Calculated properties

NbAs in I41md, free-standing 0.59 nm thick (001) film, 4 atomic layers, unlike faces with the top one Nb-terminated, with 8.3 Cl atoms/nm² adsorbed in an ordered layer on the top face, 300 K, current along the less conductive in-plane <100> axis, by projection on atomic spheres; r2SCAN; ballistic conductance fraction on the Cl adatoms: 3.3 %; relative contribution of atomic layer 1 from the top (niobium) to the ballistic conductance: 49.2 %; relative contribution of atomic layer 2 from the top (arsenic) to the ballistic conductance: 4.6 %; relative contribution of atomic layer 3 from the top (niobium) to the ballistic conductance: 27.3 %; relative contribution of atomic layer 4 from the top (arsenic) to the ballistic conductance: 15.6 %
Fe at the Cu(111)/β-Si3N4(0001) coincidence interface, solute on the most compressed Cu site, one per 0.50 nm², 9:1 cell match, 0° rotation, Si3N4 strain -0.3% and -0.3%; r2SCAN (remark: not checked against measurements; an idealized interface, with no sites tried inside the Si3N4); E_seg vs. substitutional solute in bulk Cu (E_seg < 0: segregation favored): 0.00 eV
Ru in P6_3/mmc, hexagonal, suspended 0.86 nm diameter [10-10]-oriented nanowire, 20 atoms per unit cell, T = 300 K, transport along the wire axis; PBEsol on rescaled r2SCAN geometries (remark: not checked against measurements; functionals differ widely on its moments); Sharvin conductance: 6.36 G₀; ballistic Landauer conductance per cross-sectional area G/A: 0.864 ×10¹⁵ S/m²; Sharvin conductance per unit area relative to the bulk value: 0.609; relative conductivity σ/σ_bulk (constant-τ approximation, same τ for both): 0.185; relative contribution of the majority spin channel to the total ballistic conductance: 53 %
elementary step cyclo[CCHCHCHCH]_ads → cyclo[CCCHCHCH]_ads + H_ads at the Al-terminated Al3Ti(110) surface; rev-vdW-DF2 (remark: this method missed its lab check); ETS − EIS, with the adsorbed reactant as initial state: 0.92 eV